We ran PBEsol on HSE06 geometries on the vacancy–Cu complex (v_O–Cu_Zn) in ZnO (charge +2, spin 1/2, about Cs symmetry, nucleus: Cu with 3 O at 1.85 to 1.89 Å, part of the defect and with the most spin) (remark: transition-metal guests' couplings missed their lab check; much of the isotropic part may be the PAW potential's error; the orbital term is left out, and may be large) and found that its Fermi contact contribution to the ⁶³Cu hyperfine coupling is -136 MHz.

We ran HSE06 on Cu on Ti's site in rutile TiO2 (P42/mnm) (charge -2, spin 1/2, about C2h symmetry, nucleus: Cu with 6 O at 1.97 to 2.10 Å, part of the defect and with the most spin) (remark: transition-metal guests' couplings missed their lab check; much of the isotropic part may be the PAW potential's error; the orbital term is left out, and may be large) and found that its Fermi contact contribution to the ⁶³Cu hyperfine coupling is -208 MHz.

When a Cu atom occupying a Si lattice site (Cu_Si) in 4H-SiC (4H polytype, charge +1, spin 1, on the hexagonal site of Si, about C1 symmetry, nucleus: Cu with 4 C at 2.00 to 2.02 Å, part of the defect, 2.01 Å from the atom with the most spin) is calculated with HSE06 (remark: transition-metal guests' couplings missed their lab check; much of the isotropic part may be the PAW potential's error; the orbital term is left out, and may be large), the Fermi contact contribution to the ⁶³Cu hyperfine coupling is -147 MHz.

We ran r²SCAN on HSE06 geometries on Cu in an interstitial position (Cu_i) in quartz (SiO2) (P3221) (charge +2, spin 1/2, about C1 symmetry, nucleus: Cu with 4 O at 1.89 to 2.26 Å, part of the defect and with the most spin) (remark: transition-metal guests' couplings missed their lab check; much of the isotropic part may be the PAW potential's error; the orbital term is left out, and may be large) and found that its Fermi contact contribution to the ⁶³Cu hyperfine coupling is 169 MHz.

We ran HSE06 on substitutional Cu (Cu_C) in cubic diamond (C) (charge -1, spin 1, about C2v symmetry, nucleus: Cu with 8 C at 1.76 to 2.49 Å, part of the defect and with the most spin) (remark: transition-metal guests' couplings missed their lab check; much of the isotropic part may be the PAW potential's error; the orbital term is left out, and may be large) and found that its Fermi contact contribution to the ⁶³Cu hyperfine coupling is -111 MHz.

When a Cu atom occupying a Hf lattice site (Cu_Hf) in monoclinic HfO2 (P21/c) (charge -2, spin 1/2, about C1 symmetry, nucleus: Cu with 4 O at 1.91 to 2.11 Å, part of the defect and with the most spin) is calculated with DD-PBE0 on HSE06 geometries (remark: transition-metal guests' couplings missed their lab check; much of the isotropic part may be the PAW potential's error; the orbital term is left out, and may be large), the Fermi contact contribution to the ⁶³Cu hyperfine coupling is -306 MHz.

When substitutional Cu (Cu_Si) in Si (charge -2, spin 1/2, about Cs symmetry, nucleus: Cu with 4 Si at 2.27 to 2.31 Å, part of the defect, 2.31 Å from the atom with the most spin) is calculated with PBEsol on HSE06 geometries (remark: transition-metal guests' couplings missed their lab check; much of the isotropic part may be the PAW potential's error; the orbital term is left out, and may be large), the Fermi contact contribution to the ⁶³Cu hyperfine coupling is -5.96 MHz.